Computed values

| compound | symmetry | method | result |
|---|---|---|---|
| monoclinic Cd5HgS3Te3 | #8 | MACE-MPA-0 (machine-learned potential) | lowest Γ-point phonon frequency excluding acoustic modes (imaginary reported as negative) 30.11 cm^-1 |
| Fe4PtPd | F-43m | EAM (force field) | lowest Γ-point phonon frequency excluding acoustic modes (imaginary reported as negative) 73.36 cm^-1 |
| rhombohedral InGaMgO4 | #160 | DFT (PBEsol) | lowest Γ-point phonon frequency excluding acoustic modes (imaginary reported as negative) 98.00 cm^-1; average ε∞ 4.014; orientationally averaged refractive index in the long-wavelength limit 2.003; birefringence (ne − no) -0.054 |
| orthorhombic Hf2ZrTiN4 | #47 | HSE12s | lowest Γ-point phonon frequency excluding acoustic modes (imaginary reported as negative) 109.3 cm^-1 |
| hexagonal Sc4GaC2Pb | #187 | PET-OMat-S (machine-learned potential) | lowest Γ-point phonon frequency excluding acoustic modes (imaginary reported as negative) 46.31 cm^-1 |
| cubic LiSrHfNbO6 | #216 | MACE-MPA-0+D3(BJ) (machine-learned potential) | lowest Γ-point phonon frequency excluding acoustic modes (imaginary reported as negative) -234.4 cm^-1 |
| rhombohedral In2Li2SrP2 | #166 | MACE-MPA-0 (machine-learned potential) | lowest Γ-point phonon frequency excluding acoustic modes (imaginary reported as negative) 40.67 cm^-1 |
| rhombohedral ordered LuTe0.5S0.5 | #160 | DFT (PBEsol) | lowest Γ-point phonon frequency excluding acoustic modes (imaginary reported as negative) 104.9 cm^-1 |